First-principles data

Within PBEsol, Al3In2P4Sb (space group P1) is found to have a B0 of 71 GPa. Within PBEsol, KSmSe2 (space group R-3m) is found to have a lowest optical-branch frequency at the BZ center (negative for an imaginary mode) of 95.33 cm⁻¹.